formula  symmetry  system  method  mean outward NN displacement Δr around the defect [Å]  largest displacement magnitude among host-lattice atoms [Å]
HfTiO4  Pnc2  neutral Ti-on-Hf antisite, 24-atom cell  DFT (PBEsol)  -0.083  0.130